{"formula": "zinc oxide", "case": "arsenic-for-oxygen substitution (As_O), net spin moment: 0 μB for charge +3, 1 μB for charge +2", "xc": "DD-r2SCAN", "remark": "it has rearranged away from the named sites; the same atoms are lower as another defect; one charge is never the lowest (negative U)", "mass-weighted displacement ΔQ between the charge states (+3/+2) [amu^½ Å]": 13.61, "largest displacement of an atom between the charge states (+3/+2) [Å]": 1.01}
{"formula": "arsenic vacancy (V_As) close to the interface of gallium-terminated GaAs(001) with Al2O3", "case": "1.7 Å into the GaAs from interface 1, the upper cation-terminated (001) face of GaAs against Al2O3, at a site bonded to 4 Ga, Fermi level at the VBM of GaAs, against grey As", "xc": "DFT-r2SCAN", "remark": "one site in one model; the defect moves or rebonds away from this site; includes a wider rearrangement of the stack; not checked against measurements", "formation energy (charge 0) [eV]": 3.09}
{"formula": "amorphous HfSiO4", "case": "reaction Si-O + H2S → Si-SH + H-O of one molecule with one Si-O bond, at one 1.62 Å bond picked as typical, with the attacked Si bonded to 4 O, and the leaving O to 2 Si at an angle of 138° to the bond", "xc": "transition-state theory on r2SCAN+rVV10", "remark": "not checked against measurements; a learned potential made the glass; may be several orders of magnitude too high; the search is unsure in glasses with a metal; no tunnelling or back reaction", "log10 of the rate constant in s⁻¹ (once the molecule is beside the bond, 25 °C)": -28.3, "log10 of the rate per bond in s⁻¹ (in equilibrium with the gas at 1 bar, 25 °C)": -38.0}
{"formula": "ditantalum silicide", "sg": "#140", "case": "free-standing (110) nanofilm (thickness 0.29 nm), atomic layers: 3, termination: Ta on Si (both faces), unrelaxed first interlayer spacing: 0.75 Å, temperature: 300 K, current direction: [001]", "xc": "PBEsol + non-self-consistent spin-orbit coupling on rescaled r2SCAN geometries", "remark": "not checked against measurements; the relaxation wasn't fully converged; functionals differ widely on its moments", "ballistic conductance per width (Fermi level shifted by -0.2 eV) [G₀/nm]": 4.07, "ballistic conductance per width (Fermi level shifted by -0.1 eV) [G₀/nm]": 3.98, "ballistic conductance per width (Fermi level shifted by +0.1 eV) [G₀/nm]": 3.71, "ballistic conductance per width (Fermi level shifted by +0.2 eV) [G₀/nm]": 3.14}
{"formula": "gas-phase protolysis MoO2(acac)2 + (CH3)3CNH2 → MoO2((CH3)3CNH)(acac) + Hacac", "case": "Hacac: acetylacetone (enol), acac: acetylacetonate", "xc": "r2SCAN-D4//ωB97X-D3(BJ)", "remark": "the same calculation in ωB97M-V missed its lab check on activation energies; the saddle lies below the separated products", "activation enthalpy at 298 K (from separated reactants, singlet path) [kJ/mol]": 12.6}
{"formula": "amorphous phase of InGaZnO4", "case": "reaction Ga-O + CH3OH → Ga-OCH3 + H-O of one molecule with one Ga-O bond, at one 1.86 Å bond picked as typical, with the attacked Ga bonded to 5 O, and the leaving O to 2 Ga, 1 In and 1 Zn at angles of 91°, 100° and 158° to the bond, with the molecule beside it, before it reacts", "xc": "r2SCAN+rVV10", "remark": "a learned potential made the glass; other bonds change too", "distance from the attacked Ga to the leaving O [Å]": 2.03, "distance from the attacked Ga to the molecule's O [Å]": 2.26, "distance from the molecule's O to the transferred H [Å]": 1.03, "distance from the leaving O to the transferred H [Å]": 3.41}
{"formula": "a-In-Ga-O (cation ratio In:Ga = 2:1)", "case": "O atom (neighbours In at 2.00 Å (which has 5 O), In at 2.09 Å (5 O), In at 2.13 Å (6 O)), defect-free, melt-quenched sample 7, broadened by 1 eV, energy scale aligned to the experimental peak of ZnO", "xc": "LAK with a full core hole on r2SCAN geometries", "remark": "not checked against measurements; a learned potential made the glass", "peak cross-section of the O K-edge absorption (1st of 2 peaks) [Mb]": 0.95, "peak cross-section of the O K-edge absorption (2nd of 2 peaks) [Mb]": 0.74}
{"formula": "reaction AlI3* → AlI2* + I* on Al-terminated θ-CuAl2(001) precovered with 3.8 (Cp) per nm²", "case": "supercell area of 1.83 nm²", "xc": "r2SCAN+rVV10//rev-vdW-DF2", "remark": "the same calculation in rev-vdW-DF2 missed its lab check on clean surfaces' barriers; the surface itself rearranges; the search may have missed a lower arrangement of the layer; no saddle, and the path may rise further", "energy of the proposed path's top above the adsorbed reactant [eV]": 1.96}
{"formula": "titanium carbide", "sg": "#225", "case": "F at a vacancy trap on the Ti sublattice, F coordinated by 5 Ti and 2 C, host C displaced from the lattice sites", "xc": "DFT-r2SCAN", "shortest F-Ti distance [Å]": 2.16, "shortest F-C distance [Å]": 2.61, "distance of F from the nearest ideal C site (a vacated one) [Å]": 0.14, "distance of F from the nearest vacated Ti site [Å]": 2.3}
{"formula": "an extra Ar atom in amorphous Ta2N", "case": "mean over cells, without zero-point energy", "xc": "RPBE on rescaled r2SCAN geometries", "remark": "not checked against measurements; the chain of hops may not join up in DFT; leaves out a cell with no converged saddle; for H in metallic glasses such barriers are mostly above the measured ones; a learned potential made the glass", "activation energy of permeation (per atom, from Ar gas) [eV]": 9.16}
{"formula": "bare W(110)", "case": "surface W atom (bonded to 10 W, and to Cl of the adsorbate; level with the adsorbate-free surface's top heavy atom; one of 6 alike) beside reacted InCl3 (split into In (on W) and 3 × Cl (on W)), coverage 0.88 per nm²", "xc": "RPBE ΔSCF on r2SCAN+rVV10 geometries", "remark": "its lab check passed, but had no case like this; other products may be lower", "core-level W 4f7/2 binding energy (from the Fermi level, calibrated to one measured line) [eV]": 31.21, "core-level W 4f7/2 binding-energy shift (relative to the substrate's own line) [eV]": -0.18}
{"formula": "a-In-Ga-O (cation ratio In:Ga = 1:5)", "case": "O atom (bonded to 1 In and 2 Ga; to 1 In and 3 Ga without the defect; 2.70 Å from the defect) at an O vacancy holding two H (charge 0; as two H on metals; the missing O was bonded to 3 Ga; nearest metals Ga at 2.0 Å, Ga at 2.1 Å, Ga at 2.5 Å, Ga at 3.4 Å and In at 3.5 Å)", "xc": "DFT-r2SCAN", "remark": "such values missed their lab check; a learned potential made the glass", "quadrupole coupling C_Q of ¹⁷O [MHz]": 6.07, "field-gradient asymmetry η": 0.34}